Calculated properties

[GW (G₀W₀@r2SCAN)] Sc2InGaN4 in P4mm: computed energy gap = 1.5 eV